At the r2SCAN level, Pt₉CdIn₂ in P3̄m1, no. 164 (remark: without LO-TO splitting) shows a highest zone-center phonon of 184 cm-1. According to PBEsol, YAlF6 in Fm-3m has a formation energy of -3.84 eV/atom. According to PBEsol, CaAgLaGa in F-43m has a bulk modulus of 53 GPa. At the rigid-ion Morse (force field) level, ordered Ba₀.₇₅Ca₀.₂₅O in Pm3̄m, no. 221 shows a volume of 19.2 Å³/atom.